An O atom (bonded to 1 In and 2 Ga at 1.87 to 2.22 Å) in amorphous oxide with a metal composition of In:Ga:Zn = 2:2:1 (defect-free, melt-quenched sample 8) was studied in LAK on r²SCAN geometries (remark: such values missed their lab check; a learned potential made the glass), where its quadrupole coupling C_Q of ¹⁷O equals 6.19 MHz.
An O atom (bonded to 2 In and 1 Zn at 1.89 to 2.10 Å) in reduced-density amorphous InGaZnO₄ (ρ = 4.75 g cm⁻³) (defect-free, melt-quenched sample 2) was studied in HSE06 on r²SCAN geometries (remark: such values missed their lab check; a learned potential made the glass), where its quadrupole coupling C_Q of ¹⁷O equals 3.11 MHz.
An O atom (bonded to 1 Ga and 3 Zn; 3.11 Å from the defect) at interstitial H (charge -1; as H on metal; nearest metals Zn at 1.6 Å, Zn at 1.7 Å, Ga at 2.3 Å, Zn at 2.9 Å and Zn at 3.0 Å) in amorphous In-Ga-Zn oxide (In:Ga:Zn = 1:3:6) was studied in LAK on r²SCAN geometries (remark: such values missed their lab check; a learned potential made the glass; usually not the lowest form at this charge), where its quadrupole coupling C_Q of ¹⁷O equals 1.29 MHz.
Within DFT (r2SCAN), an O atom (bonded to 1 In and 3 Zn; 3.69 Å from the defect) at an O vacancy holding one H (charge -1; as H on metal; the missing O was bonded to 2 In and 2 Zn; nearest metals In at 1.6 Å, In at 1.9 Å, In at 2.5 Å, Zn at 2.5 Å and Zn at 2.8 Å) in amorphous oxide with a metal composition of In:Ga:Zn = 5:1:6 (remark: such values missed their lab check; a learned potential made the glass; it may ionize in a larger cell; metals trap two of the electrons, and in HSE06 such forms are almost never as stable as charge +1; includes a lasting rearrangement of the glass; the sign means little, as η is near 1) is found to have a quadrupole coupling C_Q of ¹⁷O of -1.92 MHz and a field-gradient asymmetry η of 0.99.
An O atom (bonded to 1 In and 3 Zn; 3.94 Å from the defect) at interstitial H (charge -1; as a hydroxyl; nearest metals Zn at 2.3 Å, Zn at 2.3 Å, Zn at 2.6 Å, Zn at 2.7 Å and Zn at 2.9 Å) in a-In-Zn-O (cation ratio In:Zn = 1:5) was studied in HSE06 on r²SCAN geometries (remark: such values missed their lab check; a learned potential made the glass; it may ionize in a larger cell; metals trap two of the electrons, and in HSE06 such forms are almost never as stable as charge +1), where its quadrupole coupling C_Q of ¹⁷O equals 2.76 MHz.
An O atom (bonded to 1 In, 1 Ga and 1 Zn; 3.25 Å from the defect) at an O vacancy (charge +2; the missing O was bonded to 1 In, 1 Ga and 1 Zn; nearest metals Ga at 2.1 Å, Zn at 2.1 Å, In at 2.3 Å, In at 3.7 Å and In at 3.8 Å) in amorphous oxide with a metal composition of In:Ga:Zn = 2:1:1 was studied in LAK on r²SCAN geometries (remark: such values missed their lab check; a learned potential made the glass), where its quadrupole coupling C_Q of ¹⁷O equals 5.31 MHz.
An O atom (bonded to 3 In at 2.05 to 2.11 Å) in amorphous oxide with a metal composition of In:Ga:Zn = 4:1:1 (defect-free, melt-quenched sample 3) was studied in r²SCAN with semicore states (remark: such values missed their lab check; a learned potential made the glass), where its quadrupole coupling C_Q of ¹⁷O equals 4.67 MHz.
An O atom (bonded to 1 In and 3 Zn at 1.97 to 2.25 Å) in amorphous In-Ga-Zn oxide (In:Ga:Zn = 1:1:2) (defect-free, quenched sample 3) was studied in HSE06 on r²SCAN geometries (remark: such values missed their lab check; a learned potential made the glass), where its quadrupole coupling C_Q of ¹⁷O equals -4.91 MHz.
Within DFT (r2SCAN), an O atom (bonded to 1 In and 2 Ga; 3.11 Å from the defect) at an O vacancy (charge 0; the missing O was bonded to 2 In and 1 Ga; nearest metals Ga at 1.6 Å, In at 1.7 Å, In at 2.2 Å, Zn at 2.7 Å and Ga at 2.7 Å) in amorphous oxide with a metal composition of In:Ga:Zn = 1:3:2 (remark: such values missed their lab check; a learned potential made the glass) is found to have a quadrupole coupling C_Q of ¹⁷O of 6.05 MHz and a field-gradient asymmetry η of 0.40.
An O atom (bonded to 1 In, 1 Ga and 1 Zn at 1.86 to 2.16 Å) in amorphous oxide with a metal composition of In:Ga:Zn = 3:2:1 (defect-free, melt-quenched sample 1) was studied in LAK on r²SCAN geometries (remark: such values missed their lab check; a learned potential made the glass; the sign means little, as η is near 1), where its quadrupole coupling C_Q of ¹⁷O equals 3.23 MHz.
An O atom (bonded to 1 Ga and 3 Zn; 2.94 Å from the defect) at an O vacancy holding two H (charge +2; as one H on metal and a hydroxyl; the missing O was bonded to 2 Ga and 1 Zn; nearest metals Ga at 1.8 Å, Zn at 1.9 Å, Ga at 2.0 Å, Ga at 3.2 Å and Ga at 3.4 Å) in amorphous In-Ga-Zn oxide (In:Ga:Zn = 1:1:4) was studied in LAK on r²SCAN geometries (remark: such values missed their lab check; a learned potential made the glass), where its quadrupole coupling C_Q of ¹⁷O equals -2.97 MHz.
An O atom (bonded to 3 In and 1 Ga; 2.61 Å from the defect) at an O vacancy holding two H (charge +2; as one H on metal and a hydroxyl; the missing O was bonded to 4 In; nearest metals In at 2.1 Å, In at 2.3 Å, In at 2.6 Å, In at 2.6 Å and In at 3.3 Å) in amorphous oxide with a metal composition of In:Ga:Zn = 4:2:3 was studied in HSE06 on r²SCAN geometries (remark: such values missed their lab check; a learned potential made the glass), where its quadrupole coupling C_Q of ¹⁷O equals -1.74 MHz.
Within DFT (r2SCAN), an O atom (bonded to 4 In; 3.58 Å from the defect) at interstitial H (charge +1; as a hydroxyl; nearest metals In at 2.6 Å, In at 2.7 Å, In at 2.7 Å, Ga at 2.9 Å and In at 3.0 Å) in amorphous In-Ga-Zn oxide (In:Ga:Zn = 10:1:1) (remark: such values missed their lab check; a learned potential made the glass) is found to have a quadrupole coupling C_Q of ¹⁷O of -2.65 MHz and a field-gradient asymmetry η of 0.58.
An O atom (bonded to 4 In; 3.64 Å from the defect) at an O vacancy (charge +2; the missing O was bonded to 3 In; nearest metals In at 2.4 Å, In at 2.6 Å, In at 2.8 Å, In at 3.8 Å and In at 3.9 Å) in In₂O₃ with an amorphous structure was studied in DFT (r2SCAN) (remark: such values missed their lab check; a learned potential made the glass), where its quadrupole coupling C_Q of ¹⁷O equals -2.81 MHz and its field-gradient asymmetry η equals 0.88.
Within DFT (r2SCAN), an O atom (bonded to 3 In and 1 Zn; 3.22 Å from the defect) at interstitial H (charge -1; as H on metal; nearest metals In at 1.7 Å, In at 3.1 Å, In at 3.3 Å, Ga at 3.6 Å and Zn at 3.7 Å) in amorphous oxide with a metal composition of In:Ga:Zn = 3:1:2 (remark: such values missed their lab check; a learned potential made the glass; usually not the lowest form at this charge; the sign means little, as η is near 1) is found to have a quadrupole coupling C_Q of ¹⁷O of 2.65 MHz and a field-gradient asymmetry η of 0.95.
An O atom (bonded to 3 In; to 4 In without the defect; 3.06 Å from the defect) at an O vacancy holding one H (charge -1; as H on metal; the missing O was bonded to 2 In and 1 Ga; nearest metals In at 2.0 Å, In at 2.0 Å, In at 3.4 Å, In at 3.4 Å and In at 3.5 Å) in a-In-Ga-O (cation ratio In:Ga = 3:1) was studied in HSE06 on r²SCAN geometries (remark: such values missed their lab check; a learned potential made the glass; metals trap two of the electrons, and in HSE06 such forms are almost never as stable as charge +1), where its quadrupole coupling C_Q of ¹⁷O equals 4.75 MHz.
Within DFT (r2SCAN), an O atom (bonded to 1 In, 1 Ga and 1 Zn at 1.84 to 2.19 Å) in amorphous oxide with a metal composition of In:Ga:Zn = 2:1:2 (defect-free, melt-quenched sample 1) (remark: such values missed their lab check; a learned potential made the glass) is found to have a quadrupole coupling C_Q of ¹⁷O of -4.02 MHz and a field-gradient asymmetry η of 0.60.
An O atom (bonded to 2 Ga and 1 Zn; to 3 Ga and 1 Zn without the defect; 2.66 Å from the defect) at an O vacancy holding two H (charge 0; as two H on metals; the missing O was bonded to 1 In, 2 Ga and 1 Zn; nearest metals Ga at 1.8 Å, Ga at 2.1 Å, In at 2.1 Å, Zn at 2.6 Å and Zn at 3.6 Å) in amorphous oxide with a metal composition of In:Ga:Zn = 1:2:1 was studied in LAK on r²SCAN geometries (remark: such values missed their lab check; a learned potential made the glass), where its quadrupole coupling C_Q of ¹⁷O equals -4.49 MHz.
An O atom (bonded to 2 In and 2 Zn; 2.94 Å from the defect) at an O vacancy (charge +2; the missing O was bonded to 3 In and 1 Zn; nearest metals Zn at 1.7 Å, In at 2.6 Å, In at 2.7 Å, In at 2.8 Å and Zn at 3.2 Å) in amorphous In-Zn oxide (In:Zn = 1:3) was studied in DFT (r2SCAN) (remark: such values missed their lab check; a learned potential made the glass; includes a lasting rearrangement of the glass), where its quadrupole coupling C_Q of ¹⁷O equals -2.45 MHz and its field-gradient asymmetry η equals 0.63.
An O atom (bonded to 1 In and 2 Ga; 3.15 Å from the defect) at interstitial H (charge +1; as a hydroxyl; nearest metals In at 2.4 Å, Ga at 2.5 Å, In at 2.6 Å, Ga at 3.0 Å and Ga at 3.4 Å) in amorphous In-Ga oxide (In:Ga = 1:5) was studied in LAK on r²SCAN geometries (remark: such values missed their lab check; a learned potential made the glass), where its quadrupole coupling C_Q of ¹⁷O equals -3.80 MHz.
Within HSE06 on r²SCAN geometries, an O atom (bonded to 1 In, 1 Ga and 2 Zn; 3.02 Å from the defect) at an O vacancy holding one H (charge +1; as H on metal; the missing O was bonded to 1 Ga and 2 Zn; nearest metals Ga at 1.8 Å, Zn at 2.0 Å, Zn at 2.3 Å, Zn at 2.9 Å and Zn at 3.2 Å) in amorphous oxide with a metal composition of In:Ga:Zn = 5:1:3 (remark: such values missed their lab check; a learned potential made the glass) is found to have a quadrupole coupling C_Q of ¹⁷O of -1.81 MHz.
Within DFT (r2SCAN), an O atom (bonded to 1 Ga and 2 Zn; 2.96 Å from the defect) at an O vacancy holding one H (charge +1; as H on metal; the missing O was bonded to 2 Ga and 2 Zn; nearest metals Zn at 1.8 Å, Zn at 2.0 Å, Ga at 2.5 Å, Zn at 3.0 Å and Ga at 3.0 Å) in a-Ga-Zn-O (cation ratio Ga:Zn = 1:1) (remark: such values missed their lab check; a learned potential made the glass) is found to have a quadrupole coupling C_Q of ¹⁷O of 4.98 MHz and a field-gradient asymmetry η of 0.34.
An O atom (bonded to 1 In and 2 Ga; to 1 In and 3 Ga without the defect; 2.71 Å from the defect) at an O vacancy holding one H (charge +1; as H on metal; the missing O was bonded to 1 In and 2 Ga; nearest metals Ga at 1.7 Å, In at 2.2 Å, Ga at 2.8 Å, In at 3.4 Å and Ga at 3.6 Å) in a-In-Ga-O (cation ratio In:Ga = 1:1) was studied in LAK on r²SCAN geometries (remark: such values missed their lab check; a learned potential made the glass; includes a lasting rearrangement of the glass), where its quadrupole coupling C_Q of ¹⁷O equals 5.05 MHz.
Within DFT (r2SCAN), an O atom (bonded to 3 Ga; 3.40 Å from the defect) at an O vacancy holding one H (charge +1; as H on metal; the missing O was bonded to 3 Ga; nearest metals Ga at 1.9 Å, Ga at 2.2 Å, Ga at 2.3 Å, Ga at 3.3 Å and Ga at 3.7 Å) in Ga₂O₃ with an amorphous structure (remark: such values missed their lab check; a learned potential made the glass) is found to have a quadrupole coupling C_Q of ¹⁷O of 4.85 MHz and a field-gradient asymmetry η of 0.42.
An O atom (bonded to 2 Ga and 1 Zn; 2.33 Å from the defect) at interstitial H (charge -1; as a hydroxyl; nearest metals Ga at 2.3 Å, Zn at 2.4 Å, Ga at 2.5 Å, Ga at 2.6 Å and Ga at 2.7 Å) in a-Ga-Zn-O (cation ratio Ga:Zn = 5:1) was studied in LAK on r²SCAN geometries (remark: such values missed their lab check; a learned potential made the glass; metals trap two of the electrons, and in HSE06 such forms are almost never as stable as charge +1; includes a lasting rearrangement of the glass), where its quadrupole coupling C_Q of ¹⁷O equals 5.65 MHz.